Calculated properties

Crystal & Case & Functional & Remark & in-plane strain ε$_{∥}$ applied via the basal lattice parameter (> 0 for tension) [%] & in-plane misfit strain from the c lattice constant (tensile positive) [%] \\
\hline
rutile TiO2 with 2 Al for Ti and 1 O vacancy in 8 formula units & lowest arrangement found, (101) film strained 50% of the way to the lattice of SnO2, space group P1 & r2SCAN+rVV10 & not checked against measurements; the film keeps a shear from its dopants' order & 2.35 & 4.19 \\
rutile TiO$_{2}$ with 1 Mg_Ti and 1 V_O per 8-f.u. cell & (110) film strained to lattice-match RuO$_{2}$, minimum-energy configuration among those sampled, P1 space group & r2SCAN+rVV10 & not checked against measurements; for one orientation of the dopants; the film keeps a shear from its dopants' order & -2.88 & 4.16 \\
rutile TiO$_{2}$ with 2 La_Ti and 1 V_O per 8-f.u. cell & (101) film strained to lattice-match SnO$_{2}$, minimum-energy configuration among those sampled, P1 space group & r2SCAN+rVV10 & not checked against measurements; the rutile cell is probably only metastable; the rutile cell is partly reconstructed; for one orientation of the dopants; the film keeps a shear from its dopants' order & -4.84 & 3.64 \\